DFT results

DFT (PBEsol) predicts that Hf2SSeTe2 (Imm2, orthorhombic) has a mean density of states in a window of roughly ±0.2 eV centred on E_F of 0.204 states/eV per atom, a Voigt–Reuss–Hill shear modulus of 18.48 GPa, a polycrystalline Young's modulus (Hill) of 47.99 GPa, a VRH Poisson's ratio of 0.298, a longitudinal sound velocity v_l (polycrystalline) of 2.964 km/s and a polycrystalline shear wave velocity of 1.589 km/s. WC predicts that SrMgZnGa2 (I-4m2, tetragonal) (under 2 GPa pressure) has a mean density of states in a window of roughly ±0.2 eV centred on E_F of 0.419 states/eV per atom. DFT (PBEsol) predicts that Nb4AsP3 (Pmm2, orthorhombic) (-1.5% biaxial strain parallel to (001)) has a mean density of states in a window of roughly ±0.2 eV centred on E_F of 0.161 states/eV per atom, a strain energy per atom of 8.676 meV/atom and an average in-plane stress (tensile positive) of -5.751 GPa. DFT (LDA) gives AuAg2In (P4/mmm) a mean density of states in a window of roughly ±0.2 eV centred on E_F of 0.273 states/eV per atom and an average v_F of 12.36 10⁵ m/s. DFT (PBEsol) predicts that TiPtNiZn (I-4m2, tetragonal) (uniaxial strain ∥ [100]: -2.25%, transverse dimensions constant) (remark: doubtful: the average over energy may be far from the value at the Fermi level itself, and can even change the other way) has a mean density of states in a window of roughly ±0.2 eV centred on E_F of 0.652 states/eV per atom. DFT (LDA) gives AuCu4Sb (F-43m, cubic) a mean density of states in a window of roughly ±0.2 eV centred on E_F of 0.222 states/eV per atom. r2SCAN+SOC gives HfGa7 (Fm-3m, cubic) a mean density of states in a window of roughly ±0.2 eV centred on E_F of 0.438 states/eV per atom. optPBE-vdW predicts that MoCuAl (Fmmm) (on the lattice of RuCuAl) has a mean density of states in a window of roughly ±0.2 eV centred on E_F of 0.538 states/eV per atom. hybrid DFT (HSE06) predicts that HfMnAu4 (C2/m, monoclinic) (shear strain of +1.5% between the [010] and [100] directions) has a mean density of states in a window of roughly ±0.2 eV centred on E_F of 0.272 states/eV per atom, a spin polarization around the Fermi energy of 15.17 %, a largest local magnetic moment (spin contribution) of 4.542 μ_B, a strain energy per atom of 0.961 meV/atom and a τ of 1.138 GPa. PBEsol+D3(BJ) gives CuAgSn (R-3m, rhombohedral) a mean density of states in a window of roughly ±0.2 eV centred on E_F of 0.314 states/eV per atom. DFT (r2SCAN) predicts that MgScTiCSn (Pmmm, orthorhombic) (uniaxial [010] strain of +0.75%) has a mean density of states in a window of roughly ±0.2 eV centred on E_F of 0.555 states/eV per atom, a strain energy per atom of 0.553 meV/atom and a uniaxial stress (tension positive) of 1.321 GPa. DFT (LDA) gives B2 VRu (+3% biaxial strain parallel to (110), zero out-of-plane strain) a mean density of states in a window of roughly ±0.2 eV centred on E_F of 1.876 states/eV per atom and an average v_F of 2.646 10⁵ m/s. OFR2 gives Hf3TiSn2 (Fmm2, orthorhombic) a mean density of states in a window of roughly ±0.2 eV centred on E_F of 0.401 states/eV per atom. hybrid DFT (HSE06) predicts that C11b Zr2Pd has a mean density of states in a window of roughly ±0.2 eV centred on E_F of 0.526 states/eV per atom and an average v_F of 5.611 10⁵ m/s. DFT (LDA) gives LaSc2Si3 (P4/mmm) (on the lattice of LaSc2Al3) a mean density of states in a window of roughly ±0.2 eV centred on E_F of 0.884 states/eV per atom. DFT (LDA) gives ScAgZn2 (Fm-3m, cubic) a mean density of states in a window of roughly ±0.2 eV centred on E_F of 0.348 states/eV per atom and an average v_F of 6.021 10⁵ m/s.